First-principles data

crystal  system  method  remark  result
amorphous HfO2 with a surface OH density of 6.7 nm⁻²  In atom (bonded to 3 Cl, and to 2 O of the surface) of intact adsorbed InCl3, surface concentration Γ = 0.84 nm⁻²  r2SCAN ΔSCF on r2SCAN+rVV10 geometries  its lab check passed, but had no case like this; one small patch, and a learned potential made the glass; its calibration, in a metal, may not carry over  E_B(In 3d5/2) (adsorbate-free surface E_vac = 0, calibrated to one experimental line) 450.15 eV
bare W(110)  In atom (in C2H6In; bonded to 2 C, and to 4 W of the surface) of the adsorbed product of the step InMe3 → InMe2* + Me*, coverage 0.88 per nm²  PBEsol ΔSCF on r2SCAN+rVV10 geometries  its lab check passed, but had no case like this; its calibration, in a metal, may not carry over; the product may have lower forms  In 3d5/2 binding energy (referenced to the Fermi level, calibrated to one measured line) 443.50 eV